| Formula | Case | Method | Remark | Result |
|---|---|---|---|---|
| melt-quenched amorphous O0.6667Zr0.3333 | Tl_Zr defect, mean over sites | DFT-HSE06 | this method failed its lab check; a learned potential made the glass | acceptor level (0/-) above Ev 1.12 eV; acceptor level (0/-) below Ec 4.09 eV; double acceptor level (-/2-) above Ev 3.75 eV; double acceptor level (-/2-) below Ec 1.46 eV; triple acceptor level (2-/3-) above Ev 2.75 eV; triple acceptor level (2-/3-) below Ec 2.45 eV |
| melt-quenched amorphous O0.6La0.4 | Be_La defect, mean over sites | DFT-r2SCAN | the same calculation in HSE06 failed its lab check; a learned potential made the glass | acceptor level (0/-) above Ev 0.09 eV |
| melt-quenched amorphous O0.625Al0.25Si0.125 | Nb_Al defect, mean over sites | DFT-HSE06 | this method failed its lab check; a learned potential made the glass; HSE06 spreads holes too much in silica | double donor level (2+/+) above Ev 2.29 eV; double donor level (2+/+) below Ec 3.45 eV; donor level (+/0) above Ev 3.69 eV; donor level (+/0) below Ec 2.05 eV; acceptor level (0/-) above Ev 4.58 eV; acceptor level (0/-) below Ec 1.16 eV |
| melt-quenched amorphous O0.625Al0.25Hf0.125 | Fe_Al defect, mean over sites | DFT-HSE06 | this method failed its lab check; a learned potential made the glass | donor level (+/0) above Ev 0.89 eV; donor level (+/0) below Ec 4.84 eV; acceptor level (0/-) above Ev 3.58 eV; acceptor level (0/-) below Ec 2.15 eV; double acceptor level (-/2-) above Ev 5.42 eV; double acceptor level (-/2-) below Ec 0.31 eV |
| melt-quenched amorphous O0.6Sr0.2Ti0.2 | Ge_Ti defect, mean over sites | DFT-r2SCAN | the same calculation in HSE06 failed its lab check; a learned potential made the glass | donor level (+/0) above Ev 0.21 eV; acceptor level (0/-) above Ev 3.45 eV; double acceptor level (-/2-) above Ev 2.88 eV; transition level (0/2-) above Ev 3.17 eV |
| melt-quenched amorphous O0.6667Ge0.3333 | Ni_Ge defect, mean over sites | DFT-HSE06 | this method failed its lab check; a learned potential made the glass | donor level (+/0) above Ev 1.67 eV; donor level (+/0) below Ec 3.55 eV; acceptor level (0/-) above Ev 1.92 eV; acceptor level (0/-) below Ec 3.31 eV; double acceptor level (-/2-) above Ev 4.40 eV; double acceptor level (-/2-) below Ec 0.82 eV |
| melt-quenched amorphous O0.6364La0.1818Si0.1818 | N_i defect, mean over sites | DFT-HSE06 | this method failed its lab check; a learned potential made the glass | transition level (-/3-) above Ev 3.26 eV; transition level (-/3-) below Ec 2.58 eV; transition level (0/3-) above Ev 3.20 eV; transition level (0/3-) below Ec 2.63 eV |
| melt-quenched amorphous Al0.4286O0.4286N0.1429 | holes trapped by the film itself, mean over sites | DFT-r2SCAN | the same calculation in HSE06 failed its lab check in oxides; a learned potential made the glass | double donor level (2+/+) above Ev 0.22 eV; donor level (+/0) above Ev 0.37 eV; transition level (2+/0) above Ev 0.30 eV |